Computed values

Q: What does r²SCAN-L give for CdZn4S2Se3 (space group I-4m2)?
A: The E_f is -0.82 eV per atom.

Task: estimate the LDA result for Hg₂CdTe₃ (space group #164).
Answer: E_f -0.15 eV per atom

Q: What does AM05 give for CrNi₆Ge (space group #123) (remark: doubtful: it includes the strain energy of another functional's geometry)?
A: The E_f is -0.17 eV per atom.

Task: estimate the BEEF-vdW result for WIr₂Co (space group #40) (remark: doubtful).
Answer: E_f -0.23 eV per atom